Simulation summary

compound & symmetry & method & net spin moment [μ_B/atom] \\
\hline
CsAmCdPo3 & Cmcm & r2SCAN+rVV10 & 0.00 \\
tetragonal NbVRh$_2$ & P4/mmm & r2SCAN & 0.00 \\
trigonal TlNpNbO$_6$ & P-31c & r2SCAN+U & 0.11 \\
Ag1 Cl8 Cu2 Ir1 & P-1, #2 & r2SCAN+U & 0.00 \\
cubic K$_2$LaPuO$_6$ & Fm-3m & r2SCAN+U & 0.00 \\
hexagonal LaCo$_2$ & P6/mmm & r2SCAN & 0.00 \\
monoclinic ordered Ba$_{2.5}$Ca$_{0.5}$Ga$_2$ & C2/m & r2SCAN & 0.00 \\
cubic HfZrFeCo & F-43m & r2SCAN & 0.31 \\
hexagonal TiNi$_4$Rh & P6/mmm & r2SCAN & 0.24 \\
ScTiZnGa & F-43m & r2SCAN & 0.00 \\
orthorhombic YNi$_6$Ga$_6$ & Immm & r2SCAN & 0.03 \\
FePd8Al2 & C2/m & r2SCAN & 0.35 \\
triclinic CuCd$_2$V$_2$O$_8$ & P-1 & r2SCAN & 0.00 \\
BaCoGe3 & I4mm & r2SCAN & 0.00 \\
orthorhombic Ti$_2$Zn & Cmcm & r2SCAN & 0.20 \\
rhombohedral RbCeTe$_2$ & R-3m & r2SCAN+rVV10 & 0.00 \\
NaPuSn2Te4 & P2/m & r2SCAN+rVV10 & 0.00 \\
tetragonal Ba$_2$Mg$_4$Zn$_3$Ga & P-4m2 & r2SCAN & 0.06 \\
rhombohedral Rb$_2$Pu(BO$_3$)$_2$ & R-3m & r2SCAN & 0.36 \\
monoclinic Ca$_2$NpVO$_6$ & P2$_1$/c & r2SCAN & 0.40 \\
orthorhombic RuOBr$_2$ & Immm & r2SCAN+rVV10 & 0.00 \\
orthorhombic KGdMnTe$_3$ & Cmcm & r2SCAN+rVV10 & 0.00 \\
rhombohedral Sr$_6$Ca$_7$ & R-3m & r2SCAN & 0.04 \\
BaNi2 & P21/m & r2SCAN+rVV10 & 0.38 \\
monoclinic Ti$_8$WBi$_2$ & C2/m & r2SCAN & 0.00 \\
rhombohedral Sr$_7$CaMnTi$_7$O$_{24}$ & R3m & r2SCAN+U & 0.00 \\
orthorhombic Y$_{12}$Co$_5$Ag & Immm & r2SCAN & 0.00 \\
monoclinic CoRh$_6$Pt$_2$ & C2/m & r2SCAN & 0.52 \\
monoclinic K$_3$Ac$_2$CdO$_6$ & C2/m & r2SCAN & 0.08 \\
Sc8GaSn2 & C2/m & r2SCAN & 0.18 \\
tetragonal ordered RbEuSb$_{0.5}$As$_{0.5}$ & P4mm & r2SCAN+rVV10 & 2.33 \\
BaY3(BO3)4 & R32 & r2SCAN & 0.05 \\